Calculated properties

Formula & Space group & measured & Functional & Remark & Formation energy [eV/atom] \\
\hline
Hf2PdPt3 & P4mm & - & DFT-r2SCAN & - & -1.1 \\
La1 Li1 Se4 Sr2 & P2/m, no. 10 & - & DFT-r2SCAN & - & -2.1 \\
Ag1 Ir1 Ru2 & Pmmm, no. 47 & - & optB88-vdW & - & 0.4 \\
Ag1 Cu4 Sr1 & F-43m, no. 216 & - & BLYP & - & -0.1 \\
BaCaIrGa & R3m & - & DFT-HSE06 & doubtful: it includes the strain energy of another functional's geometry & -0.5 \\
C2 Nb1 Ta1 W2 & Pm, no. 6 & - & SevenNet-0 (machine-learned potential) & - & -0.4 \\
CdBr2 (cadmium dibromide) & Fm-3m, no. 225 & CdBr2 (R-3m): formation enthalpy = -1.09 eV/atom (298 K) & MS-B86bl & - & -0.5 \\
In1 N6 Sc3 Y2 & Pmmm, no. 47 & - & DFT-PBEsol & - & -1.6 \\
Au2 Ba1 Ga2 Sn4 Sr1 & Amm2, no. 38 & - & DFT-PBEsol & - & -0.6 \\
Al6 Ga2 Ru1 & P-62m, no. 189 & - & r2SCAN+SOC & - & -0.2 \\
Hf3 Se5 Sn1 Te3 & P3m1, no. 156 & - & rVV10 & - & -0.9 \\
As1 In3 P2 & Imm2, no. 44 & - & DFT (LDA) & - & -0.2 \\